DFT results

DFT-PBEsol run on ordered W₀.₇₅Mo₀.₂₅O₃ (Pmm2, no. 25), +1.5% uniaxial strain along [010] finished: lattice constant a = 5.263 Å, lattice constant b = 10.76 Å, lattice constant c = 3.942 Å, density = 6.243 g/cm³, mean distance to the nearest neighbour = 1.822 Å, shortest distance from O to its first shell of neighbours = 1.716 Å
DFT-PBE run on InGa₂AlO₆ (R3, no. 146), +0.5% biaxial strain in the (0001) plane finished: lattice constant a = 5.158 Å, lattice constant c = 13.77 Å, density = 5.923 g/cm³, mean distance to the nearest neighbour = 1.961 Å, shortest distance from Al to its first shell of neighbours = 1.939 Å, longest distance from Al to its first shell of neighbours = 1.966 Å